First-principles data

We ran HSE06 ΔSCF on r2SCAN geometries on a Zn atom (with a share of the trapped electrons; neighbours O at 1.96, 2.10 and 2.49 Å; nearest metal Ga at 2.60 Å; 2.11 Å from the defect) at an O vacancy holding one H (charge -1; as H on metal; the missing O was bonded to 2 In and 2 Zn; nearest metals Zn at 1.8 Å, In at 2.1 Å, Zn at 2.1 Å, In at 2.4 Å and Ga at 3.3 Å) in InGaZnO4 quenched into the amorphous state at 270 K ps⁻¹ (remark: not checked against measurements; a learned potential made the glass; it may ionize in a larger cell; metals trap two of the electrons, and in HSE06 such forms are almost never as stable as charge +1; without the cell's charged background, about 0.2 eV higher per unit of positive charge) and found that its EB(Zn 2p) − ⟨EB(Zn 2p, defect-free film)⟩ is 0.03 eV.
We ran r2SCAN+rVV10 on initially bare bixbyite Y2O3(111), after adsorbing 6.2 HF per nm² (1.94 nm² cell) (remark: a rebuilt layer, which a real surface needn't reach; from a provisional projection) and found that its mean ICOHP per F-Y bond, added F with 3 Y neighbors is -2.36 eV and its avg. F-Y bond order from ICOBI, added F on 3 Y is 0.25.
We ran rev-vdW-DF2//r2SCAN+rVV10 on the reaction O-H* + O-TiCl3* → (O)2TiCl2* + HCl (later ligand exchange; following O-H* + TiCl4 → O-TiCl3* + HCl; the grafted Ti is bonded to one O and two OH of the surface) on hydroxylated α-Al2O3(0001), with 15.3 bridging OH per nm² (1.37 nm² cell) (remark: r2SCAN+rVV10 missed its lab check on barriers) and found that its reaction barrier is 0.99 eV, its reverse barrier from the adsorbed products is 0.31 eV and its ΔE‡_overall, largest rise from any state to a subsequent one, desorption step included is 1.22 eV.
We ran rev-vdW-DF2 on the reaction Ru(CH2CHCH2)(CH2CCH2)* → Ru(CH2CHCH2)* + CH2CCH2* on Ru(0001) (remark: this method missed its lab check) and found that its reaction barrier measured from the adsorbed reactant is 0.44 eV.
When F⁻ formation from gas-phase ZnF by electron attachment with loss of atomic Zn is calculated with r2SCAN-D4//ωB97X-D3(BJ) (remark: not checked against measurements), the thermochemical threshold at 0 K is -0.17 eV.
When wz-GaN:Sr,Ti with 4.17% Sr and 4.17% Ti as percentages of all cation sites (zero pressure, one Ga44Sr2Ti2N48 SQS) is calculated with DFT (LDA) (remark: not checked against measurements), the open-circuit LA velocity along c, vL^D is 7.69 km/s.
When a gain peak (mostly the antisymmetric C-H stretch of CH3 bonded to C) in the infrared difference spectrum (after less before, reacting groups only, field normal to the surface, 20 cm-1 line width) of the step O-H* + Si(nPr)Cl3 → O-Si(nPr)Cl2* + HCl on amorphous SiO2 with 4.1 OH/nm² (slab model with a cell area of 1.5 nm²) is calculated with r2SCAN+rVV10 (remark: not checked against measurements; one small patch, and a learned potential made the glass; the product may have lower forms), the IR intensity gained per cell (single-line equivalent at equal height) is 17 km/mol.
When the (001) surface plane of HfSi (space group #62) (outer planes as cut: Hf/Si/Si/Hf at depths of 0.0/0.1/1.2/1.3 Å, axes: 6.9 × 3.8 × 5.2 Å) is calculated with RPBE//rev-vdW-DF2 (remark: not checked against measurements), the E_surf is 1.71 J m⁻².
When substitutional Re on the Mo site with an adjacent H adatom in freestanding single-layer 2H-MoS2 is calculated with rev-vdW-DF2 (remark: a lower bound, as the guest's own compounds aren't counted; not checked against measurements), the defect formation energy (DFE) at q = 0, Mo-rich, with Re relative to hcp Re and H relative to H2 gas is 2.65 eV and the defect formation energy (DFE) at q = 0, S-rich, with Re relative to hcp Re and H relative to H2 gas is -0.03 eV.
When the gas-phase oxygen transfer Rh(acac) + N2O → RhO(acac) + N2 (acac: acetylacetonate) is calculated with ωB97M-V//ωB97X-D3(BJ), the κ_Eckart (highest TS, 100 °C) is 1, the κ_Eckart (highest TS, 200 °C) is 1, the κ_Eckart (highest TS, 300 °C) is 1 and the κ_Eckart (highest TS, 400 °C) is 1.
We ran r2SCAN molecular dynamics on the recoil ejection of H from the surface of β-Si3N4(0001) with 6.0 Cl and 6.0 NH per nm² (PKA: H with 1 H–N bond to the surface, depth from topmost atom: 1.01 Å, E_PKA = 5.4 eV, direction: outward normal, cell: 1.50 nm², temperature: 0 K, one trajectory) and found that its normal kinetic energy of the H atom at 1.81 fs is 3.29 eV, its normal kinetic energy of the H atom at 4.44 fs is 1.03 eV, its normal kinetic energy of the H atom at 10.61 fs is 0.15 eV, its normal kinetic energy of the H atom at 20.3 fs is 0.15 eV, its normal kinetic energy of the H atom at 28.58 fs is 0.22 eV and its normal kinetic energy of the H atom at 36.31 fs is 0.26 eV.
When Gd-doped wurtzite Al0.75Sc0.25N with Gd on 8.33% of cation sites (fully relaxed, one Al32Sc12Gd4N48 SQS, uniform switching through the layered hexagonal (P6_3/mmc) structure) is calculated with DFT-PBEsol, the c-axis spontaneous polarization, half the polarization change on switching is 108.2 μC/cm2.
When the reaction Si2H6(g) → SiH3* + SiH3* (dissociative adsorption) at the two atoms of one dimer (bare Si and bare Si) on (001)-(2×1) surface of Si0.25Ge0.75, hydrogen-terminated away from the reaction site (2.51 nm² simulation cell) is calculated with transition-state theory on HSE06-D3(BJ)//r2SCAN+rVV10 with a ωB97M-V cluster correction (remark: r2SCAN+rVV10 missed its lab check on barriers; one random arrangement of the alloy), the log10 of the number of barrier crossings per second per free site from the gas at 1 Torr, 300 °C is 0.0, the log10 of the number of barrier crossings per second per free site from the gas at 1 Torr, 400 °C is 0.3, the log10 of the number of barrier crossings per second per free site from the gas at 1 Torr, 500 °C is 0.5, the log10 of the rate constant in s⁻¹ from the adsorbed state at 300 °C is 6.4, the log10 of the rate constant in s⁻¹ from the adsorbed state at 400 °C is 7.3 and the log10 of the rate constant in s⁻¹ from the adsorbed state at 500 °C is 8.0.
We ran DD-RSH-CAM on interstitial Mo in CuAu-ordered GaAlAs2 (space group P-4m2) (an ordered alloy) (remark: a lower state may be missing; this method missed its lab check on levels) and found that its 0–0 transition energy for electron capture starting from charge state +1 is 1.05 eV, its E_rel (e⁻ capture at q = +1) is 0.16 eV, its average vibrational quantum for electron capture by a centre of charge +1 is 29 meV, its HR factor S, lower limit (e⁻ capture, charge state +1) is 5.4, its classical barrier height Eb for radiationless electron capture at defect charge +1 is 1.27 eV and its free-to-bound emission peak (radiative electron capture, initial q = +1) is 0.89 eV.
When CH3CH_ad → CH3C_ad + H_ad on PtSi (011) (Si-terminated, axes b < a < c) is calculated with harmonic transition-state theory on rev-vdW-DF2 (remark: this method missed its lab check on barriers; the surface itself rearranges), the log₁₀(k_−1/s⁻¹), reverse step, per site with θ = 1 for each reacting adsorbate, T = 300 °C is 2.7.
We ran detailed balance with unit sticking on r2SCAN+rVV10//rev-vdW-DF2 on adsorbed Cl atom on RhAl(110) with mixed Al–Rh termination (remark: the same calculation in rev-vdW-DF2 missed its lab check on binding energies) and found that its lg(k_des/s⁻¹) at T = 200 °C is -24.6, its lg(k_des/s⁻¹) at T = 300 °C is -17.9 and its lg(k_des/s⁻¹) at T = 400 °C is -13.1.